Cd<sub>3</sub>HgSe<sub>4</sub> (Amm2, No. 38) / WC / calculated band gap: 0.2 eV
Sc<sub>2</sub>Hf<sub>3</sub>ZrZn<sub>6</sub> (I4mm, No. 107) / r2SCAN+SOC / calculated band gap: 0.0 eV